First-principles data

PBEsol run on cubic Co3 Ir1 (space group Pm-3m, #221) finished: net magnetization = 0.9 Bohr magnetons per atom
PBEsol run on high-temperature tetragonal niobyl phosphate, (100) surface, 12.9 Å thick film finished: VBM depth below vacuum = 7.8 eV
PET-OMat-S (machine-learned potential) run on PbSiGe2 (space group R3m), (11-20) surface, 6.3 Å film finished: specific surface energy = 0.4 J m-2
PBEsol run on monoclinic ordered Hf0.5Zr0.5O2 (space group Pc, #7), (010) surface, 10.1 Å thick film finished: VBM depth below vacuum = 7.1 eV
Stillinger-Weber (force field) run on rhombohedral Cd3 S3 Se2 Zn2 (space group R3m, #160) finished: min. optical phonon freq. at Γ (imag. as negative) = 47.73 cm-1
optB88-vdW run on WMoTe4 (space group P-6m2) finished: K_0 = 37 GPa
PBE run on cubic Hg1 Li1 Mg1 Pd1 (space group F-43m, #216), (110) surface, 9.2 Å thick film finished: near-Fermi-level density of states (DOS, window half-width ≈ 0.2 eV) = 0.454 states/eV per atom
PBE run on orthorhombic C1 Hf1 N1 Zr1 (space group Pmn2_1, #31), neutral native carbon interstitial (C_i), 32 atoms per supercell finished: maximum host-atom displacement Δr_max = 0.349 Å